First-principles data

## tantalum disilicide (11-21) (P6_422, hexagonal), outer planes as cut: Si/TaSi/TaSi2/TaSi at depths of 0.0/0.1/0.4/0.8 Å
optB88-vdW//rev-vdW-DF2 results
remark: not checked against measurements
work function φ: 4.59 eV
observed: TaSi2 (P6222): work function 4.71 eV (298 K)

## (In, Sb) co-doped anatase TiO2 (4 In_Ti + 4 Sb_Ti in 8 f.u.), lowest arrangement found, stress-free, space group I-4m2, the ideal anatase cell's axes a ≤ b, single domain at 0 K and fixed strain
DFT (LDA) results
remark: the same calculation in r2SCAN+rVV10 missed its lab check
Tr(ε_static)/3: 10.2
static relative permittivity along the a axis: 10.6
εb(0): 10.6
total (ionic + electronic) dielectric constant in the c direction: 9.31

## amorphous WO3 with an OH density of 4.1 nm⁻², as a model of native W oxide, reaction O-[C5H13O2Si]* + Hf(NMe2)4 → O-Hf(NMe2)3* + [C5H13O2Si]NMe2 (Hf(NMe2)4 = tetrakis(dimethylamido)hafnium) at a full inhibitor layer of trimethoxy(propyl)silane (bound by Si(nPr)(OMe)3 + H* → SiC5H13O2* + CH4O; 2.0 per nm²), less one molecule per cell,, 1.46 nm² cell, gas at 10 Pa
transition-state theory on rev-vdW-DF2//r2SCAN+rVV10 results
remark: not checked against measurements; from a constrained structure, not a true saddle; one patch of a glass that a learned potential made; with estimated vibrations
lg(k/s⁻¹) for the reaction starting from the adsorbed state, 250 °C: -7.7

## reaction CH2I2(g) + e⁻ → CH2I(g) + I⁻(g)
ωB97M-V//ωB97X-D3(BJ) results
remark: not checked against measurements
0 K thermochemical limit for the reaction: -0.83 eV

## gas-phase reaction Ru(allyl)2(CO)2 + NH3 → Ru(allyl)(NH2)(CO)2 + propene
PBE0-D3(BJ) results
remark: not checked against measurements; the saddle lies below the separated products; the barrier from the reactants' complex may be much higher
ΔH‡ (298 K), one step, relative to separated reactants: 59.5 kJ/mol
S(TS) − ΣS(separated reactants) at 298 K and 1 bar, one step: -155 J/(mol K)

## SiCl2(CH3)2(a) → SiCl(CH3)2(a) + Cl(a) on the W(110) facet
RPBE//rev-vdW-DF2 results
remark: the reactant is unbound in this method, so this means little
barrier height from the adsorbed reactant to the transition state: 0.64 eV

## gas-phase DI channel e⁻ + MoSCl3 → 2e⁻ + MoSCl2⁺ + Cl
ωB97M-V//ωB97X-D3(BJ) results
remark: not checked against measurements
0 K thermochemical limit for the reaction: 12.11 eV

## a-Si2N2O with NH2, OH and NH surface densities of 1.7, 3.4 and 3.4 nm⁻², reaction O-H* + MoOCl4 → O-MoOCl3* + HCl, 1.18 nm² cell
HSE06-D3(BJ)//r2SCAN+rVV10 results
remark: r2SCAN+rVV10 missed its lab check on barriers; its edge-sharing tetrahedra may be unusually reactive; one patch of a glass that a learned potential made; the slab has a lower form
activation barrier from the adsorbed state: 0.49 eV
apparent activation energy relative to the separated reactants: -0.76 eV

## Bi on W's site in amorphous WN, mean over sites
PBEsol on r2SCAN geometries results
remark: not checked against measurements; a learned potential made the glass; only 1 site gave a value; sites were chosen for an easy hop of the host's atom
vacancy-mediated migration barrier into an adjacent W vacancy: 0.76 eV

## gas-phase reaction AlH(CH3)Cl → Al(CH3) + HCl
transition-state theory on PBE0-D3(BJ) with Lindemann falloff results
remark: the same calculation in ωB97M-V missed its lab check on main-group rates
log10 of the rate constant in s⁻¹ at 300 °C in 100 Pa of N2: -12.3

## iPrOH adsorbed on bare AlN(10-10), coverage 1.08 per nm², reacted: split into C3H7O (on Al) and H (on N), 1 O-H bond opened
rev-vdW-DF2//r2SCAN+rVV10 results
remark: not checked against measurements; other products may be lower
reactive adsorption energy from the gas (negative if exothermic): -3.05 eV

## gas-phase reaction In(OtBu) → In(OH) + Me2C=CH2
CCSD(T)//PBE0-D3(BJ) results
remark: not checked against measurements
Δ‡H at 298 K (one step): 260.3 kJ/mol